DFT results

[hybrid DFT (HSE06)] Fe9Ge in C2/m, at 5 GPa: net magnetic moment = 2.5 μB per atom
[hybrid DFT (HSE06)] MnCu in P4/mmm: net magnetic moment = 0.0 μB per atom
[DFT-PBEsol] FePt2Zn in P4/mmm: net magnetic moment = 0.9 μB per atom
[rev-vdW-DF2] FeCo4Ge3 in P4/mmm: net magnetic moment = 0.8 μB per atom
[PBEsol+SOC] MnFe2Al in Fm-3m (remark: not the ground state): net magnetic moment = 1.3 μB per atom [observed: saturation moment per atom 0.395 μB (L2_1)]
[hybrid DFT (HSE06)] CaVO3 in Cmcm: net magnetic moment = 0.2 μB per atom
[DFT (LDA)] corundum-type V2O3 in R-3c, +2.4% uniaxial strain along [0001]: net magnetic moment = 0.5 μB per atom
[r²SCANh] NdHI2 in P63/mmc, +0.75% shear strain between [11-20] and [0001]: net magnetic moment = 0.8 μB per atom
[hybrid DFT (HSE06)] Sr2Fe2OS2Cl2 in I4/mmm: net magnetic moment = 0.9 μB per atom
[DFT-PBEsol] Mn3Si in P63/mmc, on the lattice of Mn3Ge: net magnetic moment = 1.1 μB per atom
[hybrid DFT (HSE06)] MnCo5Ni2 in I4/mmm, on the lattice of MnCo5Pt2: net magnetic moment = 2.0 μB per atom
[optB88-vdW] Ni2AuAg3 in P4/mmm: net magnetic moment = 0.1 μB per atom